Calculated properties

HSE06 on r²SCAN geometries run on amorphous Ga-Zn oxide (Ga:Zn = 1:2), Ga atom (bonded to 5 O; 3.63 Å from the defect) at an O vacancy holding one H (charge +1; as H on metal; the missing O was bonded to 1 Ga and 2 Zn; nearest metals Ga at 1.7 Å, Zn at 1.9 Å, Zn at 3.3 Å, Zn at 3.3 Å and Ga at 3.3 Å) (remark: such values missed their lab check; a learned potential made the glass) finished: C_Q(⁷¹Ga) = -11.6 MHz
r²SCAN on PBEsol geometries run on Ni2Al3 in P-3m1, trigonal, antisite mixing between the sublattices, long-range order parameter S = 0.50, with 1 fully ordered and 0 fully disordered (remark: the lattice partly rebuilt itself on relaxing; not fully relaxed) finished: density of states at the Fermi level = 0.35 states/(eV atom), energy per atom relative to the perfect crystal = 0.238 eV/atom
optB88-vdW//rev-vdW-DF2 run on H2 adsorbed on Ru(10-15) precovered with 2,4-dimethylpentadienyl at 1.8 per nm², 1.69 nm² cell, dmpd: 2,4-dimethylpentadienyl (remark: the same calculation in rev-vdW-DF2 missed its lab check on clean surfaces; an adsorbed state may be short-lived; it may split as it lands; the clean surface's cell may differ in width) finished: change in E_ads with respect to the pristine surface (positive = less strongly bound) = 0.07 eV
hybrid DFT (HSE06) run on wurtzite beryllium oxide in P6_3mc, hexagonal, F–Li defect pair (F_O–Li_Be), most stable geometry for each charge state (remark: not checked against measurements) finished: (+/0) level relative to the valence band maximum = 0.21 eV, pressure coefficient of ε(+1/0) − EV = -9 meV/GPa, pressure coefficient of the (+1/0) transition level relative to the conduction band, as depth below the CBM = 59 meV/GPa
RPBE on rescaled r²SCAN geometries run on tantalum in Im-3m, cubic, N bound to a monovacancy, nearest neighbors of N: 6 Ta (remark: not checked against measurements) finished: Eb of interstitial N to the vacancy (no ZPE, Eb > 0 for attraction) = 0.30 eV, N–vacancy binding energy (relative to interstitial N, positive for attraction, with r2SCAN ZPE correction) = 0.30 eV
r²SCAN+rVV10 run on single layer of NbOI2-type NbOCl2, εxx = εyy = -2%, non-polar configuration with a and b of the polar phase (remark: not checked against measurements; it has no polar well) finished: ΔE relative to the polar phase = 0.0 meV per 8-atom cell
HSE06 on r²SCAN geometries run on non-crystalline In–Ga–Zn oxide with [In]:[Ga]:[Zn] = 10:1:1, O atom (bonded to 3 In; 3.74 Å from the defect) at interstitial H (charge +1; as a hydroxyl; nearest metals Zn at 2.5 Å, In at 2.8 Å, In at 2.9 Å, In at 2.9 Å and In at 3.0 Å) (remark: such values missed their lab check; a learned potential made the glass) finished: ¹⁷O QCC (C_Q) = 6.07 MHz
r²SCAN+rVV10 run on lone zinc adatom on suspended monolayer 1H-WSe2 with one W and three of its coordinating Se atoms missing, cut from the upper surface, landing site when arriving from above finished: atoms-in-molecules (AIM) charge on Zn = 0.41 e, atomic moment of zinc by Hirshfeld analysis = 0.00 Bohr magnetons, spin moment of the whole cell (N↑ − N↓) = 0.0 Bohr magnetons, distance of closest approach between Zn and Se atoms = 2.46 Å, distance of closest approach between Zn and W atoms = 2.71 Å
PBEsol ΔSCF on r²SCAN+rVV10 geometries run on AlN(0001) surface with three F atoms per four surface Al atoms, surface F atom (bonded to Al; accepting an H bond from N; 0.1 Å below the adsorbate-free surface's top heavy atom; F-Al 1.67 Å; one of 3 alike) beside intact adsorbed NH3, θ = 1.00 nm⁻² (remark: its lab check passed, but had no case like this; the slab has an unscreened polarization field; the slab's own field lowers the top's lines by roughly 0.55 eV against the substrate's; a bond of the surface opens) finished: binding energy Eb of the fluorine 1s level with respect to the vacuum level of the surface without adsorbates (calibrated to one measured line) = 690.61 eV
rev-vdW-DF2 run on β-Si3N4(0001) functionalized with NH2 at 6.0/nm² and NH at 6.0/nm², band of the symmetric Si-O stretch of O bonded to C and Si (mixed with the motion of the slab's own bonds; the lower in wavenumber of 2 such; one mode per cell) at the reacting site after the step N-H* + Si(nPr)(OMe)3 → N-Si(nPr)(OMe)2* + MeOH, 1.5 nm² per periodic cell (remark: not checked against measurements; the product may have lower forms; less sure, as it couples to atoms that were held) finished: out-of-plane IR intensity per cell = 3.4 km/mol
transition-state theory on rev-vdW-DF2 with r²SCAN+rVV10's prefactor run on a single Sn adatom on bare NiSi(010), in the setting Pnma, whose b is the shortest axis (remark: the same calculation in r2SCAN+rVV10 missed its lab check on barriers; probably depends on the cell's size; the thin slab distorts; the surface is metastable, as it has a lower form) finished: rate constant k_hop(25 °C) per path, second easiest direction = 11 s⁻¹, rate constant k_hop(100 °C) per path, second easiest direction = 2100 s⁻¹, rate constant k_hop(250 °C) per path, second easiest direction = 830000 s⁻¹, rate constant k_hop(400 °C) per path, second easiest direction = 2.3e+07 s⁻¹
r²SCAN+rVV10//rev-vdW-DF2 run on the reaction hfac* → CF3C(O)CC(CF3)O* + H* on Al/Cu-terminated η2-CuAl(001) (axes b < c < a), hfac: hexafluoroacetylacetonate (remark: not checked against measurements) finished: surface reaction energy ΔE, each adsorbate in its own cell = 0.75 eV
HSE06 on r²SCAN geometries run on gallium zinc oxide (amorphous, 1 Ga per 1 Zn), Zn atom (bonded to 4 O; 3.97 Å from the defect) at an O vacancy (charge 0; the missing O was bonded to 1 Ga and 2 Zn; nearest metals Ga at 1.5 Å, Zn at 1.6 Å, Zn at 1.7 Å, Zn at 3.5 Å and Zn at 3.6 Å) (remark: such values missed their lab check; a learned potential made the glass) finished: QCC C_Q for Zn-67 = -16.9 MHz
ωB97M-V//r²SCAN+rVV10 run on 6-fold site of α-AlF3(01-12), ligand transfer F* + NbCl5 → Cl* + NbFCl4, which hands Cl to a top Al atom (originally bonded to 6 F), 1.92 nm² slab cell (remark: not checked against measurements) finished: adsorption energy before reaction (negative if bound) = -1.82 eV, ΔE (separated reactants → separated products) = 0.03 eV, energy of reaction from the isolated reactants to the adsorbed products, without desorption = -1.65 eV, E_des(product) = 1.68 eV
r²SCAN molecular dynamics run on MgO(100) surface without adsorbates, one impact of a neutral 25 eV Ar atom, incidence 0° from the normal, target 0.1 Å from the outermost atom, O, straight path 0.09 Å from O at the top and 0.10 Å from Mg located 2.1 Å below the top, T_slab = 0 K, depth counted down from the host's highest atom, negative above (remark: the total energy wasn't well conserved; one trajectory, not a mean) finished: slab kinetic energy at 59.8 fs = 8.16 eV, slab kinetic energy at 81.1 fs = 8.99 eV, slab kinetic energy at 98.6 fs = 9.33 eV, slab kinetic energy at 116.4 fs = 11.28 eV, slab kinetic energy at 131.4 fs = 10.86 eV, slab kinetic energy at 146.4 fs = 9.72 eV
DD-PBE0 run on Cl on O's site in amorphous Ga-Zn oxide (Ga:Zn = 1:5), mean over sites, Fermi level at the conduction band minimum, against ½Cl2 and ½O2 (remark: a learned potential made the glass; not checked against measurements) finished: formation energy of the defect in the +1 charge state = 2.15 eV